Q: What does r2SCAN meta-GGA give for trigonal ScZr3Zn8 (space group P3m1)?
A: The magnetisation is 0.27 T and the spin polarisation at Fermi level is 2 %.

Task: estimate the r2SCAN meta-GGA result for Y4NiPt3 (space group Pm).
Answer: mean Bader charge (Y) 1.68 e, mean Bader charge (Ni) -1.20 e and mean Bader charge (Pt) -1.85 e

Q: What does r²SCAN+rVV10 give for trigonal KCaInCl6 (space group P-31c)?
A: The electrons per atom (filled shells, K 3p) is 6.0, the band centre from the valence band top (filled shells, K 3p) is -10.74 eV, the electrons per atom (filled shells, In 5s) is 0.8, the band centre from the valence band top (filled shells, In 5s) is -5.58 eV, the electrons per atom (filled shells, In 5p) is 1.4 and the electrons per atom (filled shells, Cl 3p) is 5.6.

Task: estimate the HSE06 hybrid DFT result for CeIn2GaI6 (space group R3).
Answer: calculated band gap 3.0 eV

Q: What does r2SCAN meta-GGA give for monoclinic PtSc4Se2S (space group P2/m)?
A: The interband ε2 (3 eV) is 4.1 and the interband ε2 (5 eV) is 10.

Q: What does r2SCAN meta-GGA give for Ti2NbZn3 (space group P4/mmm)?
A: The formation energy is -0.2 eV/atom.

Task: estimate the r2SCAN meta-GGA result for monoclinic Y2Ta4Al3N3 (space group C2/c).
Answer: calculated band gap with spin-orbit coupling 0.00 eV

Q: What does HSE06 hybrid DFT give for orthorhombic ordered BaSe0.75S0.25 (space group Cmmm)?
A: The calculated least direct gap is 2.85 eV, the calculated band gap with spin-orbit coupling is 2.72 eV and the calculated least direct gap with spin-orbit coupling is 2.72 eV.